According to PBE, the (110) surface of MoGeSi (space group I4mm) (4.6 Å film) has a work function of 4.27 eV.
At the PBE level, ScVNO(112̄0) surface (space group R3m) (7.5-Å-thick slab) (remark: doubtful) shows a work function of 2.39 eV.
According to PBE, Ti₃Nb₂N₅(110) surface (space group I4/mmm) (8.6-Å-thick slab) has a work function of 2.75 eV.
According to BLYP, TiS(112̄0) surface (space group P6̄m2) (4.9-Å-thick slab) has a work function of 3.66 eV.
At the PBEsol level, CrSi₂(110) surface (space group I4/mmm) (4.3-Å-thick slab) (remark: doubtful) shows a work function of 4.42 eV. In the lab, CrSi2 (P6222) shows a work function of 3.9 eV (approximate mid-value of reported values).
According to PBEsol, the (11-20) surface of HfWVC3 (space group P3m1) (4.7 Å film) has a work function of 4.21 eV.
At the PBE level, PdAl₂(111) surface (space group Fm3̄m) (13.7-Å-thick slab) shows a work function of 4.21 eV.
According to PBE, L21 LuAu₂In(110) surface (4.9-Å-thick slab) has a work function of 4.12 eV.